Computed values

According to TASK, N_O point defect close to the interface of amorphous HfO2 on amorphous In3GaZn2O8 (a-In3GaZn2O8 side of interface 1, d = 2.6 Å) (remark: one site in one model; a metastable level in HSE06; the glass itself may hold the carrier; the same calculation in HSE06 missed its lab check) has a thermodynamic transition level ε(0/-1) relative to the valence band maximum of amorphous In3GaZn2O8 of 0.52 eV.

According to r²SCAN+rVV10, the reaction O-SiH3* + AcOH → O-SiH2(OAc)* + H2 (co-reactant's ligand exchange; following O-H* + SiH3(NiPr2) → O-SiH3* + HNiPr2; the grafted Si is bonded to one O of the surface) on hydroxylated α-cristobalite SiO2(101) (single silanols, 4.9 OH/nm²) (periodic cell with a 1.63 nm² cross section) has a slab HOMO energy vs. vacuum before reaction of -8.12 eV, a pre-reaction slab LUMO (vs. vacuum) of -1.52 eV and a change in the supercell dipole moment along the outward surface normal from the pre-reaction surface to the TS of 0.10 e Å.

At the r²SCAN ΔSCF on r²SCAN+rVV10 geometries level, a Cl atom (bonded to W) of intact adsorbed WCl6 on hydroxylated monoclinic HfO2(-111), with 2.3 terminal OH and 2.3 bridging OH per nm² (coverage 0.76 per nm²) (remark: not checked against measurements; at best metastable, as a reacted form is lower; a bond of the surface opens; less sure, as electrons probably drifted into a level that the hole pulls down) shows a Cl 2p3/2 core-level shift (CLS) from the line of Cl bound to W in gas-phase WCl6 of -2.07 eV and a Cl 2p3/2 BE shift due to final-state effects, referenced to Cl bound to W in WCl6 vapor of -0.95 eV.

According to DLPNO-CCSD(T)/CBS//B3LYP-D4 plus ωB97M-V/SMD solvation, F⁻ attack on a Si(OH)2F-OSi(OH)3 cluster representing SiO2 with Si–O bond rupture in aqueous medium (1 extra explicit H2O, etchant concentration 1 mol/L, stepwise via adduct) (remark: this method missed its lab check; the change with temperature is unreliable; with so few waters the barrier may be far off) has a decadic logarithm of the Eyring–Polanyi rate per bond in s⁻¹ at 80 °C with etchant at 1 mol dm⁻³ of 3.2.

According to HISS, C on Si's site near the interface of Al2O3 on 4H-SiC(0001) (3.4 Å into the 4H-SiC from interface 1, the Si face, (0001), of 4H-SiC against Al2O3, at a site bonded to 4 C) (remark: one site in one model; the same calculation in HSE06 missed its lab check) has a thermodynamic transition level ε(+1/0) relative to the 4H-SiC valence band maximum of 0.00 eV.

According to DD-PBE0 on HSE06 geometries, Se on As's site next to interstitial H in zinc-blende GaAs [F-43m] (charge +1, spin 1/2, about C3v symmetry, nucleus: As with 4 Ga at 2.42 to 2.45 Å, 4.61 Å from the atom with the most spin, mean of 3 alike) (remark: this charge is never the stable one; the isotropic part lacks core polarization) has an isotropic part of the ⁷⁵As hyperfine interaction of 14.8 MHz and an axial hyperfine interaction parameter b for ⁷⁵As (where A∥ = a + 2b) of 12.5 MHz.

At the optB86b-vdW on r²SCAN geometries level, a Sb-on-W substitution (SbW) in WSi2 [I4/mmm] (chemical potentials bounded by the elemental phases or spontaneous vacancy formation, competing compounds not considered) (remark: not checked against measurements; may not be converged with the cell's size) shows a dissolution energy of Sb from bulk Sb (W-rich) of 6.69 eV and a dissolution energy of Sb from bulk Sb (Si-rich) of 5.77 eV.

At the r2SCAN level, an In atom (bonded to 5 O; to 6 O without the defect; 3.85 Å from the defect) at interstitial H (charge +1; as a hydroxyl; nearest metals Ga at 2.3 Å, Zn at 2.5 Å, Ga at 2.7 Å, In at 2.7 Å and Ga at 3.0 Å) in amorphous In-Ga-Zn-O (In:Ga:Zn = 3:2:1) (remark: such values missed their lab check, which had only other elements; a learned potential made the glass) shows a ¹¹⁵In quadrupole coupling C_Q (eQV_zz/h) of 143 MHz and a quadrupolar asymmetry of 0.65.

At the HSE06+D3(BJ)//r²SCAN+rVV10 level, Nb_6 adsorbed on pristine rutile TiO2(110) (lowest total energy among the structures sampled, no cluster-surface reaction) (remark: the same calculation in r2SCAN+rVV10 missed its lab check; rests on an intact structure that is metastable against reacting with the surface; the program warned about an electronic state; depends on the slab's thickness) shows an energy per atom to break the cluster up completely into isolated adatoms on the surface of 1.24 eV, an average energy per atom needed to remove all atoms of the cluster from the surface to vacuum as free atoms of 5.43 eV and an energy to split into supported clusters of 4 and 2 atoms of 0.82 eV.

According to PBE0-D3(BJ)//ωB97X-D3(BJ), the gas-phase oxidative addition Mo(C6H6)(CO)2 + CH3OH → MoH(C6H6)(CH3O)(CO)2 (remark: the same calculation in ωB97M-V missed its lab check on activation energies) has a ΔH‡ (298 K, singlet path, vs. separated reactants) of 16.6 kJ mol⁻¹.

At the TASK level, interstitial O near the interface of amorphous HfO2 on amorphous InGa3Zn2O8 (0.0 Å into the amorphous HfO2 from interface 2, bonded to 2 O at charge +2, bonded to 2 Hf + 1 In + 1 Zn at charge -2) (remark: one site in one model; one charge is only metastable; the glass itself may hold the carrier; the defect moves or rebonds away from this site; its depth differs with its charge; the same calculation in HSE06 missed its lab check) shows a thermodynamic transition level ε(+1/0) relative to the valence band maximum of amorphous InGa3Zn2O8 of -0.09 eV.

According to optB86b-vdW on r²SCAN geometries, a Sn-on-Nb substitution (SnNb) in NbC [Fm-3m] (chemical potentials bounded by the elemental phases or spontaneous vacancy formation, competing compounds not considered) (remark: not checked against measurements) has a dissolution energy of Sn from bulk Sn (Nb-rich) of 4.29 eV and a dissolution energy of Sn from bulk Sn (C-rich) of 4.17 eV.

According to r²SCAN+rVV10//rev-vdW-DF2, the reaction Ru(Me-amd)2(CO)2* → Ru(Me-amd)(CO)2* + Me-amd* on Ru(10-15) precovered with 5.9 CO per nm² (1.69 nm² cell, Me-amd: N,N'-dimethylacetamidinate) (remark: the same calculation in rev-vdW-DF2 missed its lab check on clean surfaces' barriers; any barrier to entering the layer is left out) has an Ea,app (from the gas-phase reactant) of -5.81 eV.

At the LAK ΔSCF on r²SCAN geometries level, a Ga atom (neighbours O at 1.82, 1.82 and 1.91 Å; H at 1.58 Å; nearest metal Zn at 2.59 Å; 1.58 Å from the defect) at an O vacancy holding one H (charge -1; as H on metal; the missing O was bonded to 1 Ga and 3 Zn; nearest metals Zn at 1.7 Å, Ga at 1.9 Å, Zn at 1.9 Å, Zn at 2.0 Å and Zn at 3.5 Å) in amorphous Ga-Zn oxide (Ga:Zn = 1:2) (remark: not checked against measurements; a learned potential made the glass; it may ionize in a larger cell; metals trap two of the electrons, and in HSE06 such forms are almost never as stable as charge +1; without the cell's charged background, about 0.2 eV higher per unit of positive charge) shows a Ga 2p chemical shift in binding energy, referenced to the average of all Ga sites in the defect-free film of -0.62 eV.

According to DD-r²SCAN, a defect pair of a F-on-O substitution and a Si-on-Y substitution (FO–SiY) in C-type Y2O3 (lowest-energy structure taken separately for each charge) (remark: the supercell may bias an open shell's anisotropy; not checked against measurements) has a biaxial strain coefficient of the defect formation energy ((001) plane, tensile positive), lowest value over all orientations, charge state -1, Fermi energy at the valence-band edge of -92 meV/%, a (dE_f/dε_∥)_max over orientations, (001) biaxial strain, tension positive, q = -1, EF = E_VBM of -6 meV/%, a strain sensitivity of the defect formation energy under [110] uniaxial tensile stress, signed minimum over orientations (q = -1, Fermi level at VBM) of -74 meV/% and a maximum strain derivative of the defect formation energy over orientations, uniaxial tension along [110], charge state -1, Fermi level at the VBM of 53 meV/%.

At the RPBE//rev-vdW-DF2 level, the reaction NiCp(NO)* → Ni(NO)* + (Cp)* on Ni-terminated δ-Ni2Si(100) (axes b < a < c) precovered with 7.6 H per nm² (simulation cell of 1.05 nm² in the surface plane) (remark: the barrier may be too high, as the path starts above the reactants' lowest state; the layer rearranges into a higher form than its reference, and a lower one may exist; the clean surface was searched harder than the layer) shows a change in apparent activation energy relative to the clean surface, both measured from the gas phase of 1.41 eV.

At the HSE06-D3//r²SCAN+rVV10 level, CF4 adsorbed on germanium (100)-(2×1) terminated with one Cl per dimer atom (molecular adsorption, coverage 0.78 nm⁻²) (remark: not checked against measurements) shows an Ead (negative values indicate attraction to the surface) of -0.10 eV.

At the r²SCAN+rVV10 level, tetragonal SrTiO3(001), SrO-ended, hydroxylated and restructured, bearing OH bridged between two Sr as well as lattice OH, with 5.0 HF nm⁻² adsorbed (lateral cell area of 1.21 nm²) (remark: a rebuilt layer, which a real surface needn't reach) shows a VBM of the upper half of the slab vs. vacuum of -5.65 eV and a lowest unoccupied state in the upper half of the slab, referenced to the vacuum level of -3.07 eV.

According to rev-vdW-DF2, SiF2CH3* → SiFCH3* + F* on Co/Si-terminated CoSi2(110) (remark: not checked against measurements) has a reaction energy relative to isolated adsorbed species, without coadsorbate interactions of 0.26 eV.

At the HSE06-D3(BJ) on r²SCAN+rVV10 geometries level, a H-WTe2 monolayer on polar monolayer Ga2S3 with the α-In2Se3 structure (1×1 on 1×1 cells, the polar layer strained to fit, the polar layer's dipole away from H-WTe2, which lies on its sixfold side) (remark: not checked against measurements) shows an electrostatic potential offset of the upper vacuum from the lower vacuum of -1.607 V.

At the HSE06 level, a defect pair of an interstitial H atom and an interstitial O atom (H_i–O_i) in zinc-blende Si0.5Ge0.5 (ordered alloy, total magnetic moment 0 μB for q = +1 and 1 μB for q = 0, metastable configuration for q = 0) (remark: one charge is never the lowest (negative U); one charge would lose its carrier to a band; depends on the cell's size; such energies were too low in their lab check) shows a vertical emission energy for radiative capture of a hole by the defect in charge state 0 of 1.07 eV.

At the optB88-vdW//rev-vdW-DF2 level, CH3CCH3* → CH3CCH2* + H* on η2-CuAl(001) (Al/Cu-terminated, axis convention b < c < a) (remark: not checked against measurements) shows a reaction energy relative to isolated adsorbed species, without coadsorbate interactions of 0.15 eV.

According to r2SCAN, interstitial H in amorphous In2O3 (in cells of 150 atoms) (charge +1, hydroxyl O bonded to In at 2.13, 2.15 and 2.36 Å, next O at 1.44 Å from H) (remark: a learned potential made the glass; this method's wavenumbers just missed their lab check) has an O-H stretching frequency in the harmonic approximation of 2262 cm-1, a bond length d(O-H) of 1.040 Å and a Bader charge of H of 0.63 e.

According to PBE0-D3(BJ) on r²SCAN+rVV10 geometries, one Cl2 molecule in amorphous SiO2 with one OH group per six Si atoms (Si36O75H6 model) (at the minimum-energy site of one simulation cell, centre 3.03 Å from the closest atom of the guest-free glass, closest contact Cl···H = 2.29 Å) (remark: not checked against measurements; the glass is a bond-switching model) has a dissolution energy (referenced to the free gas, negative if favorable) of -0.54 eV.